monoclinic RbAgMn2Br6 [C2/c] was studied in r2SCAN+U+rVV10, where its number of electrons in occupied 4p states per Rb atom equals 6.0, its Rb 4p-band center vs. VBM (occupied states) equals -9.31 eV, its number of electrons in occupied 4d states per Ag atom equals 9.9, its Ag 4d-band center vs. VBM (occupied states) equals -1.81 eV, its number of electrons in occupied 3d states per Mn atom equals 5.2 and its Mn 3d-band center vs. VBM (occupied states) equals -3.24 eV.